First-principles data

tetragonal PdRuZr4 (P4/mmm, tetragonal) by SevenNet-l3i5 (machine-learned potential) (remark: doubtful: it relaxed to a cell whose proportions differ from the given one's by over 8%) → minimum optical phonon frequency ω_min at the Γ point (imaginary modes negative) 57.07 1/cm